Calculated properties

| compound | space group | case | method | electronic density of states near the Fermi level (within about 0.2 eV) [states/eV per atom] |
|---|---|---|---|---|
| Au2AgIn2Sn | P-4m2, tetragonal | -1.5% biaxial strain parallel to (001) | WC | 0.329 |